the In-doped a-Ti0.50Si0.50/Si contact (sample 19, dopant on Si site 1 in the film, coordination 3 Ti + 2 Si) was studied in r²SCAN (VASP, relaxed), where its dopant segregation energy referenced to the bulk equals -1.97 eV, its ΔΦBn equals 0.190 eV and its change in volume relative to the undoped structure equals 11.4 Å3.
Within HSE06 with spin–orbit coupling, B substituting for Ge in atomic layer 1 (site 6, coordinated by 1 Ti, 1 Ge and 2 Si) in wide sample 6 of the interface between Si0.5Ge0.5 and amorphous Ti0.50(Si,Ge)0.50 is found to have a dopant segregation energy referenced to the bulk of 0.0333 eV and a ΔΦBn of 0.0481 eV.
Within PET-MAD (a learned potential, unrelaxed), the Ge-site Se impurity in the amorphous overlayer of the Ti0.50(Si,Ge)0.50/Si0.5Ge0.5 contact (wide sample #9, site #33, neighbors Ti ×5, Ge ×2, Si ×1) is found to have a dopant segregation energy referenced to the bulk of -1.81 eV.
Within PET-MAD (a learned potential, unrelaxed), In substituting for Ge in an amorphous Ti0.62(Si,Ge)0.38 contact film on Si0.5Ge0.5 (sample 3, site 7, 8 Ti and 1 Si neighbors) is found to have a dopant segregation energy referenced to the bulk of 0.376 eV.